1. Cd2OS (Pnma), Hg_Cd (4-fold site), on 1 of 16 sublattice sites: GAM (remark: doubtful: it includes the strain energy of another functional's geometry) substitutional energy 1.64 eV
2. Zn2Cl3Br (Pmm2), Al substituting for Zn (next to 2 Br and 2 Cl), 1 in 8: r²SCAN+D3(BJ) substitutional energy 1.44 eV
3. CrSc2C2 (C2/m), Mn_Cr, on 1 of 6 sublattice sites: DFT (LDA) (remark: doubtful: it includes the strain energy of another functional's geometry) substitutional energy -0.28 eV
4. Pt3Ni2CuAl6 (P2/m), Fe substituting for Ni, 1 in 4: SOGGA (remark: doubtful: it includes the strain energy of another functional's geometry) substitutional energy 0.53 eV